First-principles data

Compound  Space group  System  Method  Remark  Result
BaPdSi3  I4mm  r2SCAN structure  PBEsol + Boltzmann transport with a constant relaxation time  the same calculation in r2SCAN missed its lab check on Hall coefficients for a constant mean free path  ordinary Hall coefficient for B ∥ a and ω_cτ ≪ 1 at 295 K (R_H < 0 for electrons) 2.12 ×10⁻¹⁰ m³/C; ordinary weak-field Hall coefficient at 295 K with the field along the c axis (negative for electron-like carriers) 3.09 ×10⁻¹⁰ m³/C; low-field ordinary Hall constant at 295 K, averaged over field directions (positive if hole-like) 2.44 ×10⁻¹⁰ m³/C
Li₂IrIn  F4̄3m, #216  geometry optimized at the r²SCAN level  r2SCAN + Boltzmann transport with a constant relaxation time  this method missed its lab check on Hall coefficients for a constant mean free path; the mean Hall coefficient's sign depends on the scattering that is assumed  ordinary low-field Hall coefficient R_H at 295 K (negative for electrons) 0.510 ×10⁻¹⁰ m³/C
Re7B3  P63mc  r2SCAN structure  r2SCAN + spin-orbit coupling + Boltzmann transport with a constant relaxation time  the same calculation in r2SCAN missed its lab check on Hall coefficients for a constant mean free path; a component's sign depends on the scattering that is assumed  ordinary Hall coefficient for B ∥ a and ω_cτ ≪ 1 at 295 K (R_H < 0 for electrons) 0.218 ×10⁻¹⁰ m³/C; ordinary weak-field Hall coefficient at 295 K with the field along the c axis (negative for electron-like carriers) -4.37 ×10⁻¹⁰ m³/C; low-field ordinary Hall constant at 295 K, averaged over field directions (positive if hole-like) -1.31 ×10⁻¹⁰ m³/C
CuAu3  Pm-3m  r2SCAN structure  r2SCAN + Boltzmann transport with a constant mean free path  this method missed its lab check; the bands' parts of the mean Hall coefficient nearly cancel, so unequal scattering could change even its sign  ordinary low-field Hall coefficient R_H at 295 K (negative for electrons) -0.697 ×10⁻¹⁰ m³/C
C14 TaCr₂  -  geometry optimized at the r²SCAN level  PBEsol + Boltzmann transport with a constant mean free path  the same calculation in r2SCAN missed its lab check; the mean Hall coefficient's sign depends on the scattering that is assumed  ordinary Hall coefficient for B ∥ a and ω_cτ ≪ 1 at 295 K (R_H < 0 for electrons) -0.380 ×10⁻¹⁰ m³/C; ordinary weak-field Hall coefficient at 295 K with the field along the c axis (negative for electron-like carriers) 0.638 ×10⁻¹⁰ m³/C; low-field ordinary Hall constant at 295 K, averaged over field directions (positive if hole-like) -0.041 ×10⁻¹⁰ m³/C
Ni₂Zn₃Ge  Fd3̄m, #227  geometry optimized at the r²SCAN level  HSE06 + Boltzmann transport with a constant mean free path  the same calculation in r2SCAN missed its lab check  ordinary low-field Hall coefficient R_H at 295 K (negative for electrons) 2.15 ×10⁻¹⁰ m³/C
Mg₃Co₂Ga₇  C2/c, #15  geometry optimized at the r²SCAN level, axis convention a < c < b  r2SCAN + spin-orbit coupling + Boltzmann transport with a constant mean free path  the same calculation in r2SCAN missed its lab check; so anisotropic that a polycrystal's value can lie far from the mean  low-field ordinary Hall constant at 295 K, averaged over field directions (positive if hole-like) 1.07 ×10⁻¹⁰ m³/C
YPdTl  P-62m  r2SCAN structure  LAK + Boltzmann transport with a constant relaxation time  the same calculation in r2SCAN missed its lab check on Hall coefficients for a constant mean free path; a component's sign depends on the scattering that is assumed; so anisotropic that a polycrystal's value can lie far from the mean  ordinary Hall coefficient for B ∥ a and ω_cτ ≪ 1 at 295 K (R_H < 0 for electrons) 1.99 ×10⁻¹⁰ m³/C; ordinary weak-field Hall coefficient at 295 K with the field along the c axis (negative for electron-like carriers) 16.5 ×10⁻¹⁰ m³/C; low-field ordinary Hall constant at 295 K, averaged over field directions (positive if hole-like) 6.83 ×10⁻¹⁰ m³/C
La₅Pb₃As  P6₃/mcm, #193  geometry optimized at the r²SCAN level  r2SCAN + Boltzmann transport with a constant mean free path  this method missed its lab check; its Fermi surface is small, so slight doping could change this greatly; the mean Hall coefficient's sign depends on the scattering that is assumed; the bands' parts of the mean Hall coefficient nearly cancel, so unequal scattering could change even its sign  ordinary Hall coefficient for B ∥ a and ω_cτ ≪ 1 at 295 K (R_H < 0 for electrons) 90.8 ×10⁻¹⁰ m³/C; ordinary weak-field Hall coefficient at 295 K with the field along the c axis (negative for electron-like carriers) -312 ×10⁻¹⁰ m³/C; low-field ordinary Hall constant at 295 K, averaged over field directions (positive if hole-like) -43.6 ×10⁻¹⁰ m³/C
ZrBi  Cmcm, #63  r²SCAN geometry, a < b < c setting  HSE06 + Boltzmann transport with a constant mean free path  the same calculation in r2SCAN missed its lab check  ordinary Hall coefficient for B ∥ a and ω_cτ ≪ 1 at 295 K (R_H < 0 for electrons) -0.336 ×10⁻¹⁰ m³/C; ordinary R_H at 295 K (H ∥ b, low-field limit, negative if electron-like) 6.39 ×10⁻¹⁰ m³/C; ordinary weak-field Hall coefficient at 295 K with the field along the c axis (negative for electron-like carriers) 9.98 ×10⁻¹⁰ m³/C; low-field ordinary Hall constant at 295 K, averaged over field directions (positive if hole-like) 5.34 ×10⁻¹⁰ m³/C
SrHg  Pm3̄m, #221  -  RPBE + Boltzmann transport with electron-phonon scattering  the same calculation in r2SCAN missed its lab check on Hall coefficients for a constant mean free path  ordinary low-field Hall coefficient R_H at 295 K (negative for electrons) 0.836 ×10⁻¹⁰ m³/C; phonon-limited Hall mobility μ_H at 295 K 3.8 cm²/(V s)
Zr3Rh5  Cmcm  r2SCAN structure, axes b < c < a  r2SCAN + spin-orbit coupling + Boltzmann transport with a constant mean free path  the same calculation in r2SCAN missed its lab check; a component's sign depends on the scattering that is assumed  ordinary Hall coefficient for B ∥ a and ω_cτ ≪ 1 at 295 K (R_H < 0 for electrons) 0.623 ×10⁻¹⁰ m³/C; ordinary R_H at 295 K (H ∥ b, low-field limit, negative if electron-like) -0.334 ×10⁻¹⁰ m³/C; ordinary weak-field Hall coefficient at 295 K with the field along the c axis (negative for electron-like carriers) 0.686 ×10⁻¹⁰ m³/C; low-field ordinary Hall constant at 295 K, averaged over field directions (positive if hole-like) 0.325 ×10⁻¹⁰ m³/C
Pd₂Zn  Pnma, #62  geometry optimized at the r²SCAN level, axis convention b < a < c  r2SCAN + Boltzmann transport with a constant mean free path  this method missed its lab check; the bands' parts of the mean Hall coefficient nearly cancel, so unequal scattering could change even its sign  ordinary Hall coefficient for B ∥ a and ω_cτ ≪ 1 at 295 K (R_H < 0 for electrons) -4.70 ×10⁻¹⁰ m³/C; ordinary R_H at 295 K (H ∥ b, low-field limit, negative if electron-like) -1.90 ×10⁻¹⁰ m³/C; ordinary weak-field Hall coefficient at 295 K with the field along the c axis (negative for electron-like carriers) 1.30 ×10⁻¹⁰ m³/C; low-field ordinary Hall constant at 295 K, averaged over field directions (positive if hole-like) -1.77 ×10⁻¹⁰ m³/C
B2 PdCu  -  geometry optimized at the r²SCAN level  r2SCAN + spin-orbit coupling + Boltzmann transport with a constant relaxation time  the same calculation in r2SCAN missed its lab check on Hall coefficients for a constant mean free path; the mean Hall coefficient's sign depends on the scattering that is assumed  ordinary low-field Hall coefficient R_H at 295 K (negative for electrons) -0.666 ×10⁻¹⁰ m³/C
HfRhGe  Pnma  r2SCAN structure, axes b < a < c  LAK + Boltzmann transport with a constant mean free path  the same calculation in r2SCAN missed its lab check  ordinary Hall coefficient for B ∥ a and ω_cτ ≪ 1 at 295 K (R_H < 0 for electrons) -1.29 ×10⁻¹⁰ m³/C; ordinary R_H at 295 K (H ∥ b, low-field limit, negative if electron-like) 2.22 ×10⁻¹⁰ m³/C; ordinary weak-field Hall coefficient at 295 K with the field along the c axis (negative for electron-like carriers) 1.32 ×10⁻¹⁰ m³/C; low-field ordinary Hall constant at 295 K, averaged over field directions (positive if hole-like) 0.751 ×10⁻¹⁰ m³/C
La₂Ni₃  Cmce, #64  geometry optimized at the r²SCAN level, axis convention a < c < b  r2SCAN + Boltzmann transport with a constant relaxation time  this method missed its lab check on Hall coefficients for a constant mean free path; the mean Hall coefficient's sign depends on the scattering that is assumed  ordinary Hall coefficient for B ∥ a and ω_cτ ≪ 1 at 295 K (R_H < 0 for electrons) 1.31 ×10⁻¹⁰ m³/C; ordinary R_H at 295 K (H ∥ b, low-field limit, negative if electron-like) 4.32 ×10⁻¹⁰ m³/C; ordinary weak-field Hall coefficient at 295 K with the field along the c axis (negative for electron-like carriers) -1.18 ×10⁻¹⁰ m³/C; low-field ordinary Hall constant at 295 K, averaged over field directions (positive if hole-like) 1.49 ×10⁻¹⁰ m³/C